Calculated properties

| compound | case | functional | remark | result |
|---|---|---|---|---|
| Langmuir–Hinshelwood step NH3* + Cl* → NH2* + HCl* on the (110) surface of Mo precovered with 8.9 Cl per nm² | simulation cell of 1.12 nm² in the surface plane | optB88-vdW//rev-vdW-DF2 | the same calculation in rev-vdW-DF2 missed its lab check on clean surfaces' barriers; the barrier may be too high, as the path starts above the reactants' lowest state; the layer rearranges into a higher form than its reference, and a lower one may exist | reverse activation barrier from the separately adsorbed products 0.56 eV |
| surface reaction *HCl → *Cl + *H on the Ir(111) surface already carrying 6.8 chlorine atoms per nm² | simulation cell of 1.03 nm² in the surface plane | r2SCAN+rVV10//rev-vdW-DF2 | the same calculation in rev-vdW-DF2 missed its lab check on clean surfaces' barriers | reverse activation barrier from the separately adsorbed products 0.96 eV |
| SiH2Cl2* → SiH2Cl* + Cl* on Si-terminated C54-TiSi2(111) with 8.8 Br/nm² preadsorbed | simulation cell of 1.36 nm² in the surface plane | rev-vdW-DF2 | this method missed its lab check on clean surfaces' barriers; the surface itself rearranges; an adsorbed state may be short-lived; the layer has a lower arrangement that the search missed; counts from the reactant's rearranged layer; the top may be too high, as its layer is in a higher form than the reactant's; the search may have missed a lower arrangement of the layer; may include a further rebuilding of the surface; the layer is metastable; only an estimate, as no saddle converged | reverse activation barrier from the separately adsorbed products 2.22 eV |
| N2H4* dissociation to 2 NH2* on the Ru(0001) surface covered with 5.9 NH per nm² | simulation cell of 1.02 nm² in the surface plane | r2SCAN+rVV10//rev-vdW-DF2 | the same calculation in rev-vdW-DF2 missed its lab check on clean surfaces' barriers; the layer rearranges into a lower form than its reference | reverse activation barrier from the separately adsorbed products 2.31 eV |
| dissociation step *CCHCHCHCCHCHC → *CHCHCHC + *CCHCHC on O/Rh(111) with 6.0 O atoms per nm² already on the surface | simulation cell of 1.01 nm² in the surface plane | optB88-vdW//rev-vdW-DF2 | the same calculation in rev-vdW-DF2 missed its lab check on clean surfaces' barriers; the layer rearranges into a higher form than its reference, and a lower one may exist | reverse activation barrier from the separately adsorbed products 0.74 eV; transition-state energy relative to that on the clean surface, both referenced to the gas phase 1.42 eV |
| the reaction CHC* → CH* + C* on Co/Si-terminated CoSi(100) precovered with 12.8 Si per nm² | 1.17 nm² cell | optB88-vdW//rev-vdW-DF2 | the same calculation in rev-vdW-DF2 missed its lab check on clean surfaces' barriers; the surface itself rearranges; the barrier may be too high, as the path starts above the reactants' lowest state; the products may have a lower form, or attract | reverse activation barrier from the separately adsorbed products 0.78 eV |
| reaction Al(acac)* → Al* + acac* on Al-terminated θ-CuAl2(001) precovered with 10.9 O per nm² | 1.46 nm² cell, acac: acetylacetonate | RPBE//rev-vdW-DF2 | the surface itself rearranges; the layer has a lower arrangement that the search missed; the saddle has no imaginary mode on a rigid slab; counts from the reactant's rearranged layer; the top may be too high, as its layer is in a higher form than the reactant's; may include a further rebuilding of the surface; the barrier may be too low, as DFT didn't follow the whole path | reverse activation barrier from the separately adsorbed products 2.90 eV |
| the reaction SiH3CH3* → CH3* + SiH3* on Si-terminated IrSi(011) (axes b < a < c) precovered with 3.2 (Cp) per nm² | 1.57 nm² cell | RPBE//rev-vdW-DF2 | only an estimate, as no saddle converged | reverse activation barrier from the separately adsorbed products 3.84 eV; E_TS relative to the gas-phase reactant 3.39 eV |
| SiH3Cl* → SiH2Cl* + H* on F-precovered, Si-terminated tetragonal MoSi2(112) (14.5 F/nm²) | simulation cell of 1.24 nm² in the surface plane | RPBE//rev-vdW-DF2 | the surface itself rearranges; the layer rearranges into a higher form than its reference, and a lower one may exist; the layer has a lower arrangement that the search missed; may include a further rebuilding of the surface | reverse activation barrier from the separately adsorbed products 1.28 eV |
| reaction Ni(acac)* → Ni* + acac* on Al/Ni-terminated NiAl(110) precovered with 6.4 O per nm² | 0.94 nm² cell, acac: acetylacetonate | r2SCAN+rVV10//rev-vdW-DF2 | the same calculation in rev-vdW-DF2 missed its lab check on clean surfaces' barriers; the saddle has no imaginary mode on a rigid slab; the search may have missed a lower arrangement of the layer | reverse activation barrier from the separately adsorbed products 0.37 eV; transition-state energy relative to that on the clean surface, both referenced to the gas phase -0.39 eV |
| the reaction CH4* → CH3* + H* on Al-terminated RuAl(100) precovered with 5.6 CH3 per nm² | 1.07 nm² cell | RPBE//rev-vdW-DF2 | the layer rearranges into a higher form than its reference, and a lower one may exist | reverse activation barrier from the separately adsorbed products 1.09 eV |
| the reaction SiH2Cl2* → SiHCl2* + H* on Ni/Si-terminated NiSi(111) precovered with 1.9 acac per nm² | 1.54 nm² cell, acac: acetylacetonate | RPBE//rev-vdW-DF2 | - | reverse activation barrier from the separately adsorbed products 1.16 eV; E_TS relative to the gas-phase reactant 0.59 eV |